Simulation summary

[PBEsol] MnS (001) in Fm-3m, thickness t = 9.9 Å (remark: not the ground state): magnetic moment per atom = 2.1 μB/atom
[HSEsol] Ti2MnB6 in R-3m: magnetic moment per atom = 0.4 μB/atom
[PBE] Mn2FeGe (100) in Ama2, thickness t = 4.2 Å: magnetic moment per atom = 2.2 μB/atom
[WC] fcc Co (111), thickness t = 6.0 Å: magnetic moment per atom = 1.7 μB/atom
[PBE+D3(BJ)] CdI2-type VTe2, nanosheet, 2-layer: magnetic moment per atom = 0.2 μB/atom
[LDA] TiBrCl in P4/nmm: magnetic moment per atom = 0.7 μB/atom
[HSEsol] VCrO2Br2, nanosheet (remark: doubtful): magnetic moment per atom = 0.8 μB/atom
[PBEsol] FeCoB2 (100) in I-4m2, thickness t = 4.4 Å: magnetic moment per atom = 0.4 μB/atom